DFT results

crystal; symmetry; theory; colour CIELAB (L*); colour CIELAB (a*); colour CIELAB (b*); colour CIELAB (C*)
Y3Ag; Pnma, #62; DFT-r2SCAN; 80; -1; 1; 2